Simulation summary

When rhombohedral MgZnTe$_2$ (space group R3m, no. 160) (-1.5% strain applied along the [11$\bar{2}$0] axis) is calculated with MACE-MPA-0 (machine-learned potential), the strain-induced change in total energy is 1.049 meV/atom and the uniaxial tensile stress (negative in compression) is -0.701 GPa.

We ran DFT-PBE on hexagonal YCo$_3$Pd$_2$ (space group P6$_3$22, no. 182) and found that its unit-cell edge length a is 4.842 Å and its unit cell dimension c is 8.968 Å.

We ran DFT (LDA) on trigonal SnGe$_6$C (space group P3m1, no. 156) (+2% strain applied along the [0001] axis) and found that its V/N is 20.4 Å³/atom.

When GaAl4Sb5 (space group Cm) (+2.4% biaxial strain in the (100) plane) is calculated with DFT-PBE, the harmonic mean of the directional hole effective masses is 0.098 m_e, the strain-induced change in total energy is 10.45 meV/atom and the mean in-plane stress (negative in compression) is 2.247 GPa.

When monoclinic Zn$_2$ZrTiO$_6$ (space group C2/m, no. 12) (+2% biaxial strain parallel to (001)) is calculated with DFT-PBE, the strain-induced change in total energy is 6.849 meV/atom and the mean in-plane stress (negative in compression) is 4.222 GPa.

We ran DFT-PBEsol on rhombohedral Mg$_4$Zn$_4$S$_5$Se$_3$ (space group R3m, no. 160) (-1% biaxial strain parallel to (0001)) and found that its electron effective mass m* is 0.18 m_e.

We ran MACE-MPA-0+D3(BJ) (machine-learned potential) on rhombohedral CsLaTe$_2$ (space group R$\bar{3}$m, no. 166) and found that its incompressibility is 27 GPa.

When rhombohedral hafnium silicate (HfSiO$_4$) (space group R$\bar{3}$m, no. 166) (-0.75% biaxial strain parallel to (0001)) is calculated with DFT-PBE, the electron effective mass m* is 0.66 m_e.

When Pb2SSe (space group P4/mmm) (-2.4% biaxial strain in the (110) plane) is calculated with DFT (LDA), the out-of-plane strain ε$_⊥$ for the (110) orientation is 0.413 %.

When monoclinic SnGe$_3$S$_4$ (space group Cm, no. 8) is calculated with DFT (LDA), the ΔH$_f$ is -0.47 eV atom⁻¹.

When trigonal tin(II) bromide (SnBr$_2$) (space group P$\bar{3}$m1, no. 164) is calculated with rev-vdW-DF2, the arithmetic mean of the Voigt and Reuss shear moduli is 7.48 GPa, the E$_{Hill}$ is 19.39 GPa, the single-crystal elastic constant C11 is 31.93 GPa, the single-crystal elastic constant C12 is 10.87 GPa and the single-crystal elastic constant C13 is 10.73 GPa.

We ran DFT-r2SCAN on trigonal Co$_7$Ir$_3$ (space group P3m1, no. 156) (remark: doubtful: it includes the strain energy of another functional's geometry) and found that its ΔH$_f$ is 0.03 eV atom⁻¹.